Computed values

Within r2SCAN, of the electrons alone, at long wavelengths, Ba₃Te₂O₉ in P6₃/mmc is found to have a refractive index of 1.829 and a refractive index anisotropy (Δn) of 0.070.
Within r2SCAN, of the electrons alone, at long wavelengths, Sn₃SeS₂ in Pnma is found to have a refractive index of 3.443 and a refractive index anisotropy (Δn) of 0.202.
Within r2SCAN, of the electrons alone, at long wavelengths, cesium zinc trifluoride (CsZnF₃) in Pm-3m is found to have a refractive index of 1.625 and a refractive index anisotropy (Δn) of 0.000.
KLiZrF₆ in F-43m was studied in r2SCAN, of the electrons alone, at long wavelengths, where its refractive index equals 1.430 and its refractive index anisotropy (Δn) equals 0.000.
Within r2SCAN, of the electrons alone, at long wavelengths, KNaB₁₀C₂ in I4/m is found to have a refractive index of 2.380 and a refractive index anisotropy (Δn) of 0.055.
Within r2SCAN, of the electrons alone, at long wavelengths, NaLi2(NO3)3 in C2/c is found to have a refractive index of 1.554 and a refractive index anisotropy (Δn) of 0.247.
Ba₂YAsO₆ in Fm-3m was studied in r2SCAN, of the electrons alone, at long wavelengths, where its refractive index equals 2.030 and its refractive index anisotropy (Δn) equals 0.000.
ZnBe3Te4 in P-43m was studied in r2SCAN, of the electrons alone, where its refractive index equals 2.668 and its refractive index anisotropy (Δn) equals 0.000.
Within r2SCAN, of the electrons alone, at long wavelengths, CaGa2S4 in Fddd is found to have a refractive index of 2.278 and a refractive index anisotropy (Δn) of 0.233.
ScMgCuAsP in P3m1 was studied in r2SCAN, of the electrons alone, at long wavelengths, where its refractive index equals 3.910 and its refractive index anisotropy (Δn) equals 0.028.
Cs₂CaHfO₄ in P2₁/m was studied in r2SCAN, of the electrons alone, at long wavelengths, where its refractive index equals 1.753 and its refractive index anisotropy (Δn) equals 0.037.
CaGa₂Te₄ in I422 was studied in r2SCAN, of the electrons alone, at long wavelengths, where its refractive index equals 2.994 and its refractive index anisotropy (Δn) equals 0.491.
Li2GeS3 in Cmc21 was studied in r2SCAN, of the electrons alone, where its refractive index equals 2.090 and its refractive index anisotropy (Δn) equals 0.114.
K2Li2ZrTe4 in C2/m was studied in r2SCAN, of the electrons alone, at long wavelengths, where its refractive index equals 2.733 and its refractive index anisotropy (Δn) equals 0.731.
Within r2SCAN, of the electrons alone, at long wavelengths, vanadia (V₂O₅) in Pbcm is found to have a refractive index of 2.810 and a refractive index anisotropy (Δn) of 0.538. In experiments on V2O5 (Pmmn), the refractive index is 2.42.
Within r2SCAN, of the electrons alone, at long wavelengths, rubidium hexafluorohafnate (Rb₂HfF₆) in Fm-3m is found to have a refractive index of 1.412 and a refractive index anisotropy (Δn) of 0.000.
Within r2SCAN, of the electrons alone, at long wavelengths, Na₂GaAlSi₂O₈ in P-4 is found to have a refractive index of 1.554 and a refractive index anisotropy (Δn) of 0.016.
trisodium borate (Na₃BO₃) in P2₁/c was studied in r2SCAN, of the electrons alone, at long wavelengths, where its refractive index equals 1.529 and its refractive index anisotropy (Δn) equals 0.041.
VSbO4 in Cc was studied in r2SCAN, of the electrons alone, where its refractive index equals 2.575 and its refractive index anisotropy (Δn) equals 0.412.
Within r2SCAN, of the electrons alone, at long wavelengths, Cs₁₀Zr₅AsF₂₇ in Cm is found to have a refractive index of 1.642 and a refractive index anisotropy (Δn) of 0.253.
Rb₃TaO₄ in Cm was studied in r2SCAN, of the electrons alone, at long wavelengths, where its refractive index equals 1.577 and its refractive index anisotropy (Δn) equals 0.026.
Within r2SCAN, of the electrons alone, at long wavelengths, Ba2ZnMoO6 in Fm-3m is found to have a refractive index of 2.219 and a refractive index anisotropy (Δn) of 0.000.
NaLiBi₂Te₄ in R-3m was studied in r2SCAN, of the electrons alone, at long wavelengths, where its refractive index equals 3.582 and its refractive index anisotropy (Δn) equals 0.957.
Within r2SCAN, of the electrons alone, GaGeSiAs in R3m is found to have a refractive index of 3.550 and a refractive index anisotropy (Δn) of 0.106.
Within r2SCAN, of the electrons alone, at long wavelengths, Ac₃ScO₆ in P2₁/c is found to have a refractive index of 2.073 and a refractive index anisotropy (Δn) of 0.046.
PtSnSe in R3 was studied in r2SCAN, of the electrons alone, at long wavelengths, where its refractive index equals 4.550 and its refractive index anisotropy (Δn) equals 0.105.
LiTlO₂ in Fd-3m was studied in r2SCAN, of the electrons alone, where its refractive index equals 2.215 and its refractive index anisotropy (Δn) equals 0.000.
Within r2SCAN, of the electrons alone, at long wavelengths, NaZnZr₂F₁₁ in C2/m is found to have a refractive index of 1.489 and a refractive index anisotropy (Δn) of 0.018.
perovskite potassium magnesium trifluoride in Pm-3m was studied in r2SCAN, of the electrons alone, at long wavelengths, where its refractive index equals 1.423 and its refractive index anisotropy (Δn) equals 0.000. In experiments on it, the refractive index is 1.404 (at 632.8 nm).
Within r2SCAN, of the electrons alone, at long wavelengths, Rb₂PbF₄ in Pnma is found to have a refractive index of 1.573 and a refractive index anisotropy (Δn) of 0.080.
LiGaTiO4 in Imma was studied in r2SCAN, of the electrons alone, where its refractive index equals 2.136 and its refractive index anisotropy (Δn) equals 0.205.
Within r2SCAN, of the electrons alone, at long wavelengths, LiLu(CN₂)₂ in C2/m is found to have a refractive index of 1.922 and a refractive index anisotropy (Δn) of 0.633.